{"formula": "beta-silicon carbide", "case": "substitutional antimony on the silicon site, charge +1, no free-carrier scattering", "xc": "HSE06 (partly with r2SCAN force constants) + T-matrix and Boltzmann transport", "remark": "the same calculation in r2SCAN missed its lab check on dopants that give free carriers; the defect's scattering is probably a little low; may not be converged in the phonon mesh; from a small supercell, whose images affect the defect strongly", "defect concentration for a 10% reduction in lattice thermal conductivity at 300 K [per cm³]": 1.7e+18, "defect concentration for a 50% reduction in lattice thermal conductivity at 300 K [per cm³]": 5e+19}